{"compound": "BaSrLaBiO₆", "space_group": "P222", "method": "r²SCAN shifted to the HSE06 gap", "refractive index extrapolated to infinite wavelength": 2.01, "electronic contribution to the dielectric constant": 4.03, "n(589 nm)": 2.06, "zero-frequency electronic birefringence Δn(0)": 0.012, "Δn(589 nm)": 0.013, "Abbe number": 24}
{"compound": "intermetallic Sc₄AgZn₅", "space_group": "P4/mmm", "method": "r²SCAN", "calculated bandgap [eV]": 0.00}
{"compound": "Ag3SbCl8", "space_group": "C222", "method": "r²SCAN+rVV10", "DOS-weighted average of E − E_VBM over occupied Cl 3p states [eV]": -3.23}
{"compound": "MgAg₅Sb (magnesium silver antimonide)", "space_group": "P4/mmm", "method": "r²SCAN", "σ_abs/V for a small spherical nanoparticle in water at λ = 400–700 nm [μm²/μm³]": 22, "σ_abs/V for a small spherical nanoparticle in water at λ = 700–1350 nm [μm²/μm³]": 2.7}
{"compound": "intermetallic TiAuIn", "space_group": "P6₃/mmc", "method": "r²SCAN", "V/N [Å³ per atom]": 18.5}
{"compound": "HgCdOSe", "space_group": "Pca2₁", "method": "r²SCAN", "Hg 5d electron count per atom (filled states)": 9.9, "occupied Hg 5d band center relative to the Fermi level [eV]": -6.06, "Cd 4d electron count per atom (filled states)": 9.9, "occupied Cd 4d band center relative to the Fermi level [eV]": -7.44, "O 2p electron count per atom (filled states)": 5.3, "occupied O 2p band center relative to the Fermi level [eV]": -2.69}
{"compound": "intermetallic Ti₂VMo₂", "space_group": "R3̄m", "method": "r²SCAN", "V/N [Å³ per atom]": 15.4}
{"compound": "Sr₂LaInTe₄ (strontium lanthanum indium telluride)", "space_group": "P2/m", "method": "r²SCAN+rVV10", "elastic tensor component C46 [GPa]": 13.1}
{"compound": "KErSnI6", "space_group": "P312", "method": "r²SCAN+rVV10", "m*_DOS (electrons) [m_0]": 3.8, "conduction-band effective DOS at 300 K [cm⁻³]": 1.9e+20, "energy difference between the first and second conduction bands [eV]": 0.09, "effective mass of a hole (m*h) [m_0]": 3.3, "density of states effective mass of holes [m_0]": 8.0, "effective density of states in the valence band at 300 K [cm⁻³]": 5.7e+20}
{"compound": "BiCoO(PO₄)", "space_group": "P2₁/c", "method": "HSE06", "calculated bandgap [eV]": 4.59}
{"compound": "K₄MgU₃N₈ (potassium magnesium uranium nitride)", "space_group": "R3̄m", "method": "r²SCAN shifted to the HSE06 gap", "refractive index extrapolated to infinite wavelength": 2.41, "electronic contribution to the dielectric constant": 5.82, "n(589 nm)": 2.57, "zero-frequency electronic birefringence Δn(0)": 0.432, "Δn(589 nm)": 0.540, "Abbe number": 11}
{"compound": "Ba₂Ti₂O₅ (barium titanium oxide)", "space_group": "Imma", "method": "r²SCAN+U", "plasma frequency ωp [eV]": 0.76, "r.m.s. Fermi speed [×10⁵ m/s]": 2.21, "ρ·λ [×10⁻¹⁶ Ω m²]": 205, "ħω_p,min [eV]": 0.36, "largest principal value of ωp [eV]": 0.92, "best-axis ρλ [×10⁻¹⁶ Ω m²]": 148}
{"compound": "ThRu2P2", "space_group": "Pnma", "method": "r²SCAN", "V/N [Å³ per atom]": 16.4}
{"compound": "C4H7CdIN2OS2", "space_group": "P21/c", "method": "r²SCAN+rVV10", "energy separation between the two highest valence bands [eV]": 0.00}
{"compound": "intermetallic ScNb₆Sn₆", "space_group": "P6/mmm", "method": "r²SCAN", "D(EF) with spin-orbit interaction [per eV per atom]": 0.20}
{"compound": "Co₂PaOsO₈ (cobalt protactinium osmium oxide)", "space_group": "Cmmm", "method": "r²SCAN+U", "heat of formation [eV/atom]": -1.99}